DFT results

- m-Hf₀.₅Zr₀.₅O₂ (010) slab in vacuum (P21/c, 6 cation layers), alternating Hf and Zr planes, 1×2 supercell, clean surfaces: one-shot HSE06 on r2SCAN+rVV10 orbitals and geometries (remark: not checked against measurements; the k-mesh can miss a band edge) mean ionization potential (IP) of the top and bottom surfaces 9.00 eV, electron affinity averaged over both surfaces 3.67 eV, calculated E_gap (counting any surface states) 5.33 eV